First-principles data

## an isolated pair of neutral Ni and Pb atoms, lowest electronic state found, classical scattering by the repulsive part of the potential, by centre-of-mass energy
scalar-relativistic CCSD(T) results
remark: not checked against measurements; less sure, as one determinant describes the pair poorly
momentum-transfer cross section at 100 eV: 4.71 Å²
momentum-transfer cross section at 300 eV: 3.04 Å²

## isolated neutral Ne–Cs atom pair, lowest electronic state found, classical scattering by the repulsive part of the potential, by centre-of-mass energy
scalar-relativistic Hartree-Fock results
remark: not checked against measurements
momentum-transfer cross section at 100 eV: 3.66 Å²
momentum-transfer cross section at 300 eV: 2.18 Å²
momentum-transfer cross section at 1000 eV: 1.08 Å²

## isolated neutral Sc–Ru atom pair, lowest electronic state found, classical scattering by the repulsive part of the potential, by centre-of-mass energy
scalar-relativistic LDA results
remark: not checked against measurements
momentum-transfer cross section at 100 eV: 3.56 Å²
momentum-transfer cross section at 300 eV: 2.34 Å²
momentum-transfer cross section at 1000 eV: 1.32 Å²
momentum-transfer cross section at 3000 eV: 0.668 Å²

## an isolated pair of neutral Ti and Br atoms, lowest electronic state found, classical scattering by the repulsive part of the potential, by centre-of-mass energy
scalar-relativistic ωB97M-V results
remark: not checked against measurements
momentum-transfer cross section at 100 eV: 4.06 Å²
momentum-transfer cross section at 300 eV: 2.44 Å²
momentum-transfer cross section at 1000 eV: 1.21 Å²
momentum-transfer cross section at 3000 eV: 0.595 Å²

## isolated neutral B–Tc atom pair, lowest electronic state found, classical scattering by the repulsive part of the potential, by centre-of-mass energy
scalar-relativistic ωB97M-V results
remark: not checked against measurements
momentum-transfer cross section at 100 eV: 2.31 Å²
momentum-transfer cross section at 300 eV: 1.33 Å²
momentum-transfer cross section at 1000 eV: 0.610 Å²
momentum-transfer cross section at 3000 eV: 0.263 Å²

## isolated neutral Mn–Cu atom pair, lowest electronic state found, classical scattering by the repulsive part of the potential, by centre-of-mass energy
scalar-relativistic ωB97M-V results
remark: not checked against measurements
momentum-transfer cross section at 100 eV: 3.29 Å²
momentum-transfer cross section at 300 eV: 1.99 Å²
momentum-transfer cross section at 1000 eV: 1.06 Å²
momentum-transfer cross section at 3000 eV: 0.560 Å²

## isolated neutral F–Os atom pair, lowest electronic state found, classical scattering by the repulsive part of the potential, by centre-of-mass energy
scalar-relativistic LDA results
remark: not checked against measurements
momentum-transfer cross section at 100 eV: 2.90 Å²
momentum-transfer cross section at 300 eV: 1.83 Å²
momentum-transfer cross section at 1000 eV: 0.986 Å²
momentum-transfer cross section at 3000 eV: 0.489 Å²

## an isolated pair of neutral Mg and Au atoms, lowest electronic state found, classical scattering by the repulsive part of the potential, by centre-of-mass energy
scalar-relativistic ωB97M-V results
remark: not checked against measurements
momentum-transfer cross section at 100 eV: 3.95 Å²
momentum-transfer cross section at 300 eV: 2.39 Å²
momentum-transfer cross section at 1000 eV: 1.23 Å²
momentum-transfer cross section at 3000 eV: 0.616 Å²